DFT results

With PET-OMat-S (machine-learned potential), we obtain for Cr3Pt2Au3 [Cmmm] (remark: not the ground state) an incompressibility of 144 GPa. Calculations on CaY2O4 [Fd-3m] with r²SCAN yield an incompressibility of 120 GPa. Calculations on Ca2CuNiSi4 [Imm2] with PET-OMat-S (machine-learned potential) yield an incompressibility of 77 GPa. Calculations on Ge6SnSi3C6 [Pm] with PET-OMat-S+D3(BJ) (machine-learned potential) yield an incompressibility of 140 GPa. With MACE-MPA-0 (machine-learned potential), we obtain for half-Heusler CoGeNb an incompressibility of 194 GPa. Calculations on Ge2NiPd2Ru [P42/nmc] with GGA-PBEsol yield an incompressibility of 186 GPa. With SevenNet-0 (machine-learned potential), we obtain for hR24-tungsten triboride an incompressibility of 287 GPa. With SevenNet-l3i5 (machine-learned potential), we obtain for Cu2SnSiF12 [P-1] an incompressibility of 28 GPa.